{"compound": "tetragonal Pt3Al", "space_group": "P4/mbm", "method": "DFT (PBEsol)", "electronic density of states near the Fermi level (within about 0.4 eV) [states/eV per atom]": 0.525}
{"compound": "ScFeGe", "space_group": "P4/nmm", "system": "neutral scandium vacancy, 24-site supercell", "method": "r2SCAN meta-GGA", "electronic density of states near the Fermi level (within about 0.4 eV) [states/eV per atom]": 0.536, "spin polarization P close to the Fermi level [%]": -22.35, "total magnetic moment per cell [μ_B]": 22.94, "max. atomic spin moment ms [μ_B]": 2.907}
{"compound": "AuNbS3", "space_group": "Cmcm", "system": "neutral native sulfur interstitial, 30-site supercell", "method": "OFR2", "electronic density of states near the Fermi level (within about 0.4 eV) [states/eV per atom]": 0.227}
{"compound": "PdAl2", "space_group": "Fm-3m", "system": "zirconium-for-aluminum substitution, substituted fraction x = 1/16", "method": "HSE06 hybrid DFT", "electronic density of states near the Fermi level (within about 0.4 eV) [states/eV per atom]": 0.369}